First-principles data

HSE run on Ga-site vacancy close to the HfO2/GaAs(110) interface, 7.1 Å toward the GaAs interior from interface 2, at the lower (110) face of GaAs against HfO2, 4 As neighbour shell (remark: one site in one model; a metastable level; the defect moves or rebonds away from this site; this method missed its lab check) finished: optical (vertical) defect level for charge +1 → 0, referenced to the valence band edge of GaAs = 1.34 eV, E_relax after vertical transition (+1 → 0) = 0.50 eV, optical (vertical) defect level for charge 0 → +1, referenced to the valence band edge of GaAs = 0.42 eV, E_relax after vertical transition (0 → +1) = 0.41 eV, 1D configuration coordinate offset ΔQ, charge states +1/0 = 5.8 amu^½ Å